Computed values

## Cs₃PbCd₂Cl₉ (space group P3̄m1)
r2SCAN+rVV10 results
energy above hull: 8 meV/atom
cohesive energy: 3.18 eV/atom
density: 4.16 g/cm³
formation energy with spin-orbit coupling: -1.829 eV/atom

## NiSn₄ (space group Fddd)
r2SCAN results
mean Bader basin volume (Ni): 15.0 Å³
mean Bader basin volume (Sn): 25.8 Å³

## C4H26B14N4O26 (space group P-1)
r2SCAN+rVV10 results
electron density of states mass: 0.96 m_e
effective density of conduction states at 300 K: 2.4e+19 per cm³
distance to the next conduction band: 0.79 eV
hole mass: 22 m_e
hole density of states mass: 13 m_e
effective density of valence states at 300 K: 1.2e+21 per cm³

## Yb₂OS₂ (space group P2₁/c)
r2SCAN results
states at the Fermi level per eV per atom of its element (Yb 5d): 0.016
states at the Fermi level per eV per atom of its element (Yb 4f): 0.79
states at the Fermi level per eV per atom of its element (O 2p): 0.039
states at the Fermi level per eV per atom of its element (S 3p): 0.085

## Ba₅Al₅P (space group P6̄m2)
r2SCAN results
computed band gap: 0.00 eV

## Y8Ga3Se4S (space group R-3m)
r2SCAN results
plasma frequency: 2.16 eV
rms Fermi velocity: 3.97 ×10⁵ m/s
resistivity times mean free path: 43.2 ×10⁻¹⁶ Ω m²
lowest plasma frequency: 2.02 eV
highest plasma frequency: 2.23 eV
resistivity times mean free path along best axis: 39.1 ×10⁻¹⁶ Ω m²

## YFe₃Si₂ (space group P6₃/mmc)
r2SCAN results
remark: metallic, and in good metals electrons carry most of the heat
bulk over shear modulus: 1.59
longitudinal sound speed: 6.29 km/s
transverse sound speed: 3.68 km/s
mean sound speed: 4.08 km/s
Debye temperature: 493 K
minimum lattice thermal conductivity: 1.2 W/(m K)

## Rh₃PtBi₄ (space group P2/m)
r2SCAN results
absorption of a small sphere in water (400 to 700 nm): 18 μm²/μm³
absorption of a small sphere in water (700 to 1350 nm): 4.1 μm²/μm³

## Nb₅Mn₄Fe (space group P4/mmm)
r2SCAN results
computed band gap: 0.00 eV

## C₁₄H₁₂ClCoN₁₁ (space group P2₁)
r2SCAN+rVV10 results
nearest neighbours (N–H): 1.03 Å
nearest neighbours (C–H): 1.08 Å
nearest neighbours (C–N): 1.17 Å
nearest neighbours (Co–N): 2.07 Å
nearest neighbours (H–Cl): 2.16 Å

## AsSeCl (space group P2₁/c)
r2SCAN+rVV10 shifted to the HSE06 gap results
refractive index at long wavelengths: 2.57
electronic permittivity: 6.62
refractive index at 589 nm: 2.80
birefringence at long wavelengths: 0.240
birefringence at 589 nm: 0.403
onset of direct absorption at 1 per μm: 2.35 eV

## HfTiN₂ (space group P6₃/mmc)
r2SCAN results
remark: metallic, and in good metals electrons carry most of the heat
bulk over shear modulus: 1.41
longitudinal sound speed: 7.23 km/s
transverse sound speed: 4.36 km/s
mean sound speed: 4.82 km/s
Debye temperature: 652 K
minimum lattice thermal conductivity: 1.8 W/(m K)